First-principles data

## reaction AlH2(N(CH3)2)* → AlH(N(CH3)2)* + H* on Al-terminated θ-CuAl2(001)
r2SCAN+rVV10//rev-vdW-DF2 results
remark: this method puts whole depositions too far uphill
energy change of the surface reaction, each species adsorbed on its own: 0.36 eV

## H-transfer step from adsorbed CHNH$_{2}$ to the Cu(111) surface, CHNH$_{2}$* → CNH$_{2}$* + H*
r2SCAN+rVV10//rev-vdW-DF2 results
remark: not checked against measurements
energy change of the surface reaction, each species adsorbed on its own: -0.02 eV

## elementary step Nb(CH$_{3}$O)$_{2}$(ads) + H(ads) → Nb(CH$_{3}$O)(ads) + CH$_{3}$OH(ads) on the Si-terminated (10-12) surface of NbSi$_{2}$
r2SCAN+rVV10//rev-vdW-DF2 results
remark: this method puts whole depositions too far uphill
energy change of the surface reaction, each species adsorbed on its own: 1.05 eV

## clean Ru(0001) surface, reaction Ru(dmbd)(CO)3 → C9H9O3Ru* + H* (by C-H scission; Ru(dmbd)(CO)3 = tricarbonyl(2,3-dimethylbutadiene)ruthenium) at a full inhibitor layer of trimethoxy(propyl)silane (bound by Si(nPr)(OMe)3 → SiC6H15O3* + ½ H2; 1.9 per nm²), 1.57 nm² cell
optB88-vdW//r2SCAN+rVV10 results
remark: not checked against measurements; the inhibitors move aside, over an unknown barrier
reaction energy to the adsorbed products, relative to the separated reactants: 0.40 eV

## otherwise clean AlN(11-20) surface, reaction H* + H* → H2(g) (recombinative desorption) at two bonded surface atoms (Al-H and N-H), 1.07 nm² cell
rev-vdW-DF2//r2SCAN+rVV10 results
remark: not checked against measurements
energy of reaction to the separated products: 0.79 eV
pre-desorption reaction energy (to adsorbed products): 0.61 eV
product desorption energy: 0.17 eV

## Mo(110) with 5.4 Cl per nm² on its terrace, etch step *MoO2Cl + *Cl → MoO2Cl2(g) (the Mo is an adatom, and takes Cl from the terrace), 1.12 nm² cell
RPBE//r2SCAN+rVV10 results
remark: not checked against measurements; the initial surface has a lower form
net reaction energy after product desorption: 1.99 eV
energy change of the surface reaction up to the adsorbed products, without desorption: -0.27 eV

## amorphous GeSe2, reaction Se-Se + HF → Se-F + H-Se of one molecule with one Se-Se bond, mean over 2 typical bonds
r2SCAN on r2SCAN+rVV10 geometries results
remark: the same calculation in r2SCAN+rVV10 missed its lab check on reaction energies; a learned potential made the glass; many such bonds gave no path; at some sites the attacked bond doesn't fully break
ΔE$_{r}$ with respect to the isolated gas molecule and the empty glass host (exothermic if < 0): 1.53 eV

## OH-terminated wz-CoO(0001), 5.7 bridge-bonded OH per nm², a model for cobalt's native oxide, reaction Ru(dmbd)(CO)3 → Ru(dmbd)(CO)2* + CO (Ru(dmbd)(CO)3 = tricarbonyl(2,3-dimethylbutadiene)ruthenium), 1.40 nm² cell
optB88-vdW//r2SCAN+rVV10 results
remark: not checked against measurements; this method nearly closes the oxide's gap
reaction energy to the adsorbed products, relative to the separated reactants: -0.47 eV
ΔE$_{r}$ for non-interacting reactants going to non-interacting products: -0.07 eV
by-product desorption energy: 0.40 eV

## amorphous Si$_{3}$N$_{4}$ film surface with NH$_{2}$ and NH site densities of 4.3 and 4.3 nm⁻², respectively, reaction N-H* + LaCp3 → N-La(C5H5)2* + CpH (LaCp3 = tris(cyclopentadienyl)lanthanum), 1.16 nm² cell
ωB97M-V//r2SCAN+rVV10 results
remark: not checked against measurements; its edge-sharing tetrahedra may be unusually reactive; one patch of a glass that a learned potential made; the slab has a lower form
reaction energy to the adsorbed products, relative to the separated reactants: -0.98 eV
ΔE$_{r}$ for non-interacting reactants going to non-interacting products: -0.34 eV
by-product desorption energy: 0.64 eV

## dissociation of adsorbed CH$_{3}$CH$_{2}$CH$_{2}$C into CH$_{3}$CH$_{2}$CHC* and H* on Al-terminated Al$_{3}$Ti(110)
RPBE//rev-vdW-DF2 results
remark: not checked against measurements
energy change of the surface reaction, each species adsorbed on its own: 0.43 eV

## dissociation of adsorbed MoO(OH)Br$_{2}$ into MoO$_{2}$Br$_{2}$* and H* on Si-terminated Mo$_{3}$Si(110)
optB88-vdW//rev-vdW-DF2 results
remark: this method puts whole depositions too far uphill
energy change of the surface reaction, each species adsorbed on its own: -0.05 eV

## Br-transfer step from adsorbed W(CH$_{3}$)Br to the W(110) surface, W(CH$_{3}$)Br* → W(CH$_{3}$)* + Br*
rev-vdW-DF2 results
remark: this method puts whole depositions too far uphill
energy change of the surface reaction, each species adsorbed on its own: 0.35 eV

## the reaction Ru(PF3)2* → Ru(PF3)* + PF3* on Al-terminated RuAl(100)
r2SCAN+rVV10//rev-vdW-DF2 results
remark: this method puts whole depositions too far uphill; an adsorbate has partly split
energy change of the surface reaction, each species adsorbed on its own: 1.05 eV

## amorphous SiO2 with 4.1 OH per nm², reaction O-H* + Si2Cl6 → O-Si(SiCl3)Cl2* + HCl, 1.45 nm² cell
HSE06-D3(BJ)//r2SCAN+rVV10 results
remark: not checked against measurements; one patch of a glass that a learned potential made; the slab has a lower form
reaction energy to the adsorbed products, relative to the separated reactants: -1.07 eV
ΔE$_{r}$ for non-interacting reactants going to non-interacting products: -0.67 eV
by-product desorption energy: 0.40 eV

## reaction CH$_{2}$NCH(a) → CH$_{2}$NC(a) + H(a) on δ-Ni$_{2}$Si(100), Ni termination, b < a < c axis convention
r2SCAN+rVV10//rev-vdW-DF2 results
remark: not checked against measurements
energy change of the surface reaction, each species adsorbed on its own: 0.02 eV

## hydrogenated amorphous silicon nitride (SiN:H) with 20% H (modelled as Si44N62H26), reaction Si-N + HF → Si-F + H-N of one molecule with one Si-N bond, at one 1.8 Å bond picked as typical, with the attacked Si bonded to 4 N, and the leaving N to 3 Si at angles of 113° and 140° to the bond
r2SCAN on r2SCAN+rVV10 geometries results
remark: the same calculation in r2SCAN+rVV10 missed its lab check on reaction energies; the glass is a bond-switching model; the attacked bond doesn't fully break
ΔE$_{r}$ with respect to the isolated gas molecule and the empty glass host (exothermic if < 0): 0.62 eV